DFT results

formula; space group; case; functional; result
In2SeSH2; Pm, monoclinic; (2,2) superlattice; r2SCAN+D3(BJ); mean electron mass 0.30 m_e
Ta2Cr3Co; R-3m, rhombohedral; -; MACE-MPA-0 (machine-learned potential); "elastic constant C44 77.11 GPa; highest zone-centre vibration of the computed cell 239.1 cm⁻¹; Poisson's ratio (Hill average) 0.328; longitudinal speed of sound in a polycrystal 5.140 km/s; transverse speed of sound in a polycrystal 2.602 km/s; elastic Debye temperature 363.8 K"